| compound | space group | case | theory | remark | result |
|---|---|---|---|---|---|
| low-cristobalite SiO2(101) (single-silanol coverage: 4.9 nm⁻²) | - | band of the O-H stretch of weakly hydrogen-bonded OH bonded to Si (the higher in wavenumber of 2 such; 3 modes per cell) at the reacting site after the step O-SiMe3* + [AlMe2(OiPr)]2 → O-Al2Me3(OiPr)2* + SiMe4 (earlier: SiMe3(NMe2) binds at O-H and loses NMe2 as HNMe2), lateral cell size 1.6 nm² | r2SCAN+rVV10 | such values missed their lab check in r2SCAN+rVV10; the product may have lower forms | harmonic wavenumber of the band's lowest mode 3747 cm-1; harmonic wavenumber of the band's highest mode 3760 cm-1; harmonic wavenumber (as seen by a field normal to the surface) 3747 cm-1; harmonic wavenumber (as seen by a field parallel to the surface) 3752 cm-1 |
| CH3OH* dissociation to CH2OH* + H* on CO/Ir(211) with 9.1 CO species/nm² | - | simulation cell of 1.09 nm² in the surface plane | r2SCAN+rVV10//rev-vdW-DF2 | the same calculation in rev-vdW-DF2 missed its lab check on clean surfaces' barriers; the layer rearranges into a higher form than its reference, and a lower one may exist | reverse activation barrier from the separately adsorbed products 0.72 eV |
| boron in place of an tungsten atom in amorphous Ta40W35Si25 | - | mean of the per-site values | r2SCAN | not checked against measurements; a learned potential made the glass; only 1 site gave a value; sites were chosen for an easy hop of the host's atom | binding energy to a neighbouring W vacancy (positive if they attract) 0.61 eV; activation energy of the vacancy hop relative to W's own (barrier difference less binding) -1.91 eV |
| third intermediate in the aqueous cleavage of the Si-O bond of SiF3-OAl(OH)2(H2O) (a cluster model of a silicate of Al) by F⁻ | - | 3 further explicit waters, etchant at 1 mol/L, associative path; at this point: adduct | ωB97M-V/SMD//B3LYP-D4 | - | Si-O Wiberg bond order (bond to the leaving group) 0.42; intrinsic atomic orbital charge on the central Si 2.00 e; intrinsic atomic orbital charge on the leaving O -0.85 e |
| fluorinated bixbyite In2O3(111) at a bridging F coverage of 3.4 nm⁻² | - | F atom (in F5Mo; bonded to Mo, and to In of the surface; F-Mo 1.95 Å, F-surface In 2.23 Å) of reacted MoF6 (split into F5MoO (with O from the slab, on In) and F (on In)), areal coverage of 0.56 per square nanometer | HSE06 ΔSCF on r2SCAN+rVV10 geometries | not checked against measurements; other products may be lower | core-level F 1s binding-energy shift (relative to F bonded to Mo in gaseous MoF6) -1.90 eV |
| the reaction Rh(C2H4)2(acac)* → Rh(C2H4)(acac)* + C2H4* on Rh(111) precovered with 1.3 acac per nm² | - | 1.57 nm² cell, acac: acetylacetonate | rev-vdW-DF2 | this method missed its lab check on clean surfaces' barriers; DFT didn't follow the whole path; the clean surface's value is doubtful; it binds differently on the clean surface | energy of the transition state less that on the clean surface, both relative to the gas 0.35 eV |
| Si3N4 (amorphous, with F and NH, rearranged) | - | one impact of a neutral 50 eV Ar atom, incidence angle 30° to the normal, impact parameters 0.63 Å (N, 1.0 Å below the top) and 1.27 Å (H, 0.8 Å below the top), 0 K, depth zero at the highest host atom, positive inward, negative outward | r2SCAN molecular dynamics | one trajectory, not a mean; a learned potential made the glass | kinetic energy of the slab (at 0.8 fs) 0.00 eV; kinetic energy of the slab (at 5 fs) 0.00 eV; kinetic energy of the slab (at 9.2 fs) 0.00 eV; kinetic energy of the slab (at 13.4 fs) 0.02 eV; kinetic energy of the slab (at 17.7 fs) 0.12 eV; kinetic energy of the slab (at 22.2 fs) 2.45 eV |
| Ge | - | cobalt at a substitutional site, at the measured lattice, charge -1, spin 1, about C3v symmetry, nucleus: Ge with 1 Co at 2.36 Å and 3 Ge at 2.43 to 2.47 Å, 2.36 Å from the atom with the most spin, mean of 3 alike | PBEsol on HSE06 geometries | a mean over unlike nuclei or directions; sensitive to the k-mesh | net spin on the atom (in its Voronoi cell) 0.054 electrons |
| parallel MoSi2N4 bilayer sliding from AbBcBbA BcCaCcB to AbBcBbA CaAbAaC stacking | - | -4% in-plane biaxial strain, sites labeled bottom to top, uppercase for anions and lowercase for cations | optB86b-vdW | not checked against measurements | energy of a shear domain wall (Frenkel-Kontorova model) 1.395 eV/nm; energy of a tensile domain wall (Frenkel-Kontorova model) 2.432 eV/nm; width of a tensile domain wall (Frenkel-Kontorova model) 14.81 nm |
| Al8SbAs7 | F-43m | Cr on Al's site, an ordered alloy, on the 16e site with 3 As + 1 Sb neighbours at a mean 2.49 Å | DD-RSH-CAM | this charge state isn't settled | distance from the Cr atom to its nearest neighbour, As (charge +1) 2.49 Å; displacement of the Cr atom from the lattice site (charge +1) 0.17 Å; distance from the Cr atom to its nearest neighbour, As (charge 0) 2.50 Å; displacement of the Cr atom from the lattice site (charge 0) 0.20 Å; distance from the Cr atom to its nearest neighbour, As (charge -1) 2.53 Å; displacement of the Cr atom from the lattice site (charge -1) 0.19 Å |
| α-AlF3(01-12) at its sixfold site | - | reaction Al* + 3 F* + 3 HCl(g) → Al vacancy + AlCl3(g) + 3 HF(g) at a top Al atom (originally bonded to 6 F), 1.92 nm² cell | ωB97M-V//r2SCAN+rVV10 | r2SCAN+rVV10 missed its lab check on which materials etch | overall reaction energy per atom removed 6.18 eV |
| a-InGaZnO (In:Ga:Zn = 10:1:1) | - | O atom (bonded to 2 In and 1 Zn; 2.78 Å from the defect) at an O vacancy holding two H (charge 0; as two H on metals; the missing O was bonded to 2 Ga and 1 Zn; nearest metals Ga at 1.6 Å, Ga at 2.1 Å, Zn at 2.1 Å, Ga at 3.2 Å and In at 3.5 Å) | r2SCAN | not checked against measurements; a learned potential made the glass; includes a lasting rearrangement of the glass; with the core hole its sign may differ | initial-state O 1s binding-energy shift (relative to its element's mean in the defect-free film) -0.37 eV; initial-state O 1s binding-energy shift (relative to the same atom without the defect) 0.40 eV |
| single Cl-for-O substitution in an amorphous oxide with cation composition In:Ga:Zn = 1:3:2 | - | O site, defect-free cell: d(O–Ga) = 1.79 Å, d(O–Zn) = 1.94, 2.10 Å, d(O–In) = 2.41 Å | HSE06 | a learned potential made the glass; not checked against measurements; one site in one model; includes a lasting rearrangement of the glass | reaction energy of filling the O vacancy (negative if favourable) (from ½Cl2, charge 0 when empty and +1 when filled, Fermi level at the conduction band minimum) -0.29 eV |
| clean monoclinic ZrO2(-111) surface | - | F atom (bonded to S; one of 5 alike) of intact adsorbed SF6, areal coverage of 0.75 per square nanometer | r2SCAN ΔSCF on r2SCAN+rVV10 geometries | its lab check passed, but had no case like this; less sure, as electrons probably drifted into a level that the hole pulls down | core-level F 1s binding energy (from the vacuum level of the adsorbate-free surface, calibrated to one measured line) 694.46 eV |
| Si–O bond-breaking reaction of H3PO4 with the aluminum silicate cluster SiF3-OAl(OH)2(H2O) in water | - | microsolvated by 3 extra waters, 1 mol/L etchant, associative route | ωB97M-V/SMD//B3LYP-D4 | this method missed its lab check; includes the metal's uptake of water; the metal may hold too few waters; forms with a further bridge, which can be much lower, were left out | electronic energy of the third intermediate relative to the separated reactants (adduct) -122.6 kJ/mol; electronic energy of the fourth transition state relative to the separated reactants (H transfer) -79.3 kJ/mol; electronic energy of the fourth intermediate relative to the separated reactants (adduct) -123.4 kJ/mol; electronic energy of the fifth transition state relative to the separated reactants (Si-O breaks and H transfer) -72.5 kJ/mol; electronic energy of the product complex relative to the separated reactants -109.4 kJ/mol |
| GaP | - | substitutional osmium on the gallium site, charge 0, spin 1/2, about C3v symmetry, nucleus: P with 4 Ga at 2.36 Å, 6.0 Å from the atom with the most spin, mean of 3 alike | PBEsol on HSE06 geometries | the isotropic part lacks core polarization; in a test radical the isotropic part was over 25% off the all-electron value | isotropic ³¹P hyperfine coupling a 73.5 MHz; axial ³¹P hyperfine coupling b (A∥ = a + 2b) 6.22 MHz |